[GAM] O2Sr [Cmcm], [100] axis strained uniaxially by -1%: computed band-gap energy = 2.41 eV
[HSE06] CdHfNa2Se2Te2 [Fmm2]: computed band-gap energy = 1.62 eV
[CAM-B3LYP+SOC] Br8HfTh [I-4m2]: computed band-gap energy = 6.25 eV
[HSE06] CuGa2SnSr [Imm2]: computed band-gap energy = 0.00 eV
[HSE06] In2NSb [P-4m2]: computed band-gap energy = 0.00 eV
[revTPSS] ordered LaW2Si0.5Ge1.5C [I4mm], [110] axis strained uniaxially by +0.8%: computed band-gap energy = 0.00 eV
[r2SCAN+D3(BJ)] In2S3 [C2/m], +1% equibiaxial strain in (001): computed band-gap energy = 1.33 eV; vs measured: unstrained In2S3 (β, I41/amd): band gap = 2.0 eV
[M06-2X] InSb: computed band-gap energy = 2.70 eV; vs measured: band gap = 0.18 eV (cubic, 300 K)
[LDA] N6Ta5W [P-6]: computed band-gap energy = 0.00 eV
[r2SCAN+D3(BJ)] Cd2O4Rb2Sr [C2/m]: computed band-gap energy = 1.76 eV
[HISS] HgZn2SeTe2 [P2] (remark: doubtful): computed band-gap energy = 0.80 eV
[HSE06+D3(BJ)] Hf2Se8SnTi [C2/m]: computed band-gap energy = 0.00 eV
[HSE06] Ga4V2Zr [I4/mmm]: computed band-gap energy = 0.00 eV
[HSE06] 6H-CSi, +1% equibiaxial strain in (11-20): computed band-gap energy = 2.81 eV; vs measured: unstrained CSi (6H, P63mc): band gap = 2.86 eV (300 K)
[HSE06] Cd2Pb2Se5Zn [R3m]: computed band-gap energy = 1.20 eV
[r²SCAN] CsCN [Pmmn]: computed band-gap energy = 5.38 eV